| formula | symmetry | functional | density of states within about 0.4 eV of the Fermi level [states/eV per atom] |
|---|---|---|---|
| hexagonal SnGa5Ba5 | P-6m2, No. 187 | r2SCAN meta-GGA | 0.360 |